Calculated properties

| crystal | case | method | remark | charge state stable throughout the band gap of Si₀.₇₅Ge₀.₂₅ [e] |
|---|---|---|---|---|
| an O vacancy with added 2 F near the interface of SiO2 on Si0.75Ge0.25(110) strained to Si | 0.3 Å into the amorphous SiO2 from interface 1 | DFT-HSE06 | one site in one model; shallow levels aren't counted | 0.00 |